half-Heusler CoSbTi / r2SCAN / lattice constant a: 5.853 Å / density: 7.572 g/cm³ / mean distance to the nearest neighbour: 2.534 Å / mean distance from Ti to its 4 nearest neighbours: 2.534 Å [observed: a = 5.872 Å (MgAgAs type (half-Heusler))]
tetragonal MgPb₂SeTe₂ (I4mm, no. 107) / PBE / volume: 30.9 Å³ per atom